crystal; space group; functional; remark; formation energy per atom [eV per atom]
PdNiPt₂S₈; P-1; r2SCAN+rVV10; -; -0.44
As₂STe₂; P2/m; HSE06+D3(BJ); doubtful: it includes the strain energy of another functional's geometry; 0.03
SnHgCu₂S₄; I-4; GGA-PBEsol; -; -0.35
CuGa2Te4; Ama2; HSE06 hybrid DFT; doubtful: it includes the strain energy of another functional's geometry; -0.31